HSE06@PBE predicts that 2H-SiC (space group P63mc) has a calculated smallest direct gap of 5.029 eV. Experiment gives SiC (3C, F-43m) a smallest direct gap of 5.8 eV (X5v-X1c critical point transition, assigned with band calculation, reflectivity). GGA-PBE predicts that RuRhAgAl intermetallic (space group F4̄3m, cubic) has a density of states within about 0.2 eV of the Fermi level of 1.221 states/eV per atom, a mean Fermi velocity of 2.823 10⁵ m/s, a shear modulus (Hill average) of 58.85 GPa, a Young's modulus (Hill average) of 159.3 GPa, an elastic constant C11 of 217.6 GPa and an elastic constant C12 of 162.5 GPa. BLYP predicts that a CaZrNP(112̄0) slab (space group R3m, rhombohedral) (thickness t = 3.5 Å) (remark: doubtful: it includes the strain energy of another functional's geometry) has a surface energy of 0.54 J/m². GGA-PBEsol gives an ordered Cd₀.₅Mg₀.₅S₀.₅Se₀.₅(112̄0) slab (space group R3m, rhombohedral) (thickness t = 6.2 Å) an ionization potential of 5.89 eV. MACE-MPA-0 (machine-learned potential) gives the Ag_Cu defect in CuAlSiSe₄ (space group C2, monoclinic) (substitution level 1/6) a substitution energy of 0.46 eV. HSEsol predicts that barium lead titanium oxide (BaPbTi₂O₆) (space group I4mm, tetragonal) has a calculated band gap of 3.60 eV. GGA-PBE predicts that AlCu intermetallic (space group P4/mmm, tetragonal) has a density of states within about 0.4 eV of the Fermi level of 0.321 states/eV per atom. GGA-PBE gives 1T-TiTe₂ a density of states within about 0.2 eV of the Fermi level of 0.464 states/eV per atom and a mean Fermi velocity of 4.656 10⁵ m/s.